{"formula": "trigonal Ni2Al3", "sg": "P-3m1", "case": "beryllium-for-nickel substitution (Be_Ni)", "xc": "DFT (r2SCAN)", "local magnetic moment on Be [μB]": 0, "V_rel [Å³]": 0.2, "shortest Be-Al interatomic distance [Å]": 2.38, "shortest Be-Ni interatomic distance [Å]": 2.59}